DFT results

- famatinite-type Cu3SbSe4, Nb_Sb defect, substituted fraction x = 1/4: vdW-DF3-opt1 density of states within about 0.4 eV of the Fermi level 0.373 states/eV per atom
- VW3Pd2 (space group P4mm): PET-OMat-S (machine-learned potential) shear modulus (Hill average) 53.20 GPa, Young's modulus (Hill average) 148.0 GPa, energy of mixing from V2Pd and W2Pd in the P4/nmm structure 21.90 meV/atom, Poisson's ratio (Hill average) 0.391, longitudinal speed of sound in a polycrystal 4.508 km/s, transverse speed of sound in a polycrystal 1.904 km/s
- trigonal FeCoNi2(10-10) (space group #164), 8.5 Å thick film: r²SCAN (remark: doubtful: it includes the strain energy of another functional's geometry) surface energy 2.25 J/m²
- cubic Cu3Si (space group #221): GGA-PBEsol volume 11.7 Å³ per atom
- triclinic Y6Se2S3 (space group #2), neutral Se_Y defect (next to 3 S and 3 Se), relative to the pure elements, supercell of 33 atoms: HSE (remark: doubtful: it includes the strain energy of another functional's geometry) formation energy 2.43 eV
- hexagonal Co6BGe2 (space group #189): HSE largest spin moment on one atom 1.520 μB
- cubic ScNi2Sb (space group #225), Si_Sb defect, substituted fraction x = 1/8: optB88-vdW substitution energy -0.80 eV
- rhombohedral Ti2Ir3Sn2 (space group #160): PET-OMat-S (machine-learned potential) (remark: doubtful: the cell is unstable against strain in DFT) bulk modulus 172 GPa
- monoclinic W3O8 (space group #13), Ta_W defect (site 1 of 2), substituted fraction x = 1/12: GGA-PBEsol density of states within about 0.4 eV of the Fermi level 0.394 states/eV per atom
- monoclinic Hg3Se2Te (space group #9), Sb_Te defect, substituted fraction x = 1/6: SG4 theoretical gap between filled and empty levels 0.000 eV
- HfPd4In3 (space group I4/mmm), neutral Pd-on-Hf antisite, 32-atom cell: OFR2 density of states within about 0.4 eV of the Fermi level 0.360 states/eV per atom
- trigonal LiLuSTe(11-20) (space group #156), 12.2 Å thick film: HISS+SOC electron affinity 2.72 eV
- hexagonal Ti2V2AlN3 (space group #194), O_N defect (next to 6 Ti), 16.7% O-doped: PBEsol+DMFT largest lasting moment of a d shell in the paramagnet 0.414 μB, largest instantaneous moment of a d shell 1.895 μB
- Hf6In2N (space group Fm-3m): DFT-LDA volume 18.5 Å³ per atom
- Ca8As5S (space group I-4), neutral As vacancy (site 1 of 2), 28-atom cell, from the pure elements: DFT-LDA (remark: doubtful: it includes the strain energy of another functional's geometry) formation energy 1.82 eV
- ramsdellite TiO2 (space group #62), Ce_Ti defect, substituted fraction x = 1/8: HSE lattice constant a 9.845 Å, lattice constant b 3.042 Å, lattice constant c 4.824 Å, mean distance from the doped site to its 6 nearest neighbours 2.213 Å, change in volume per atom 5.962 %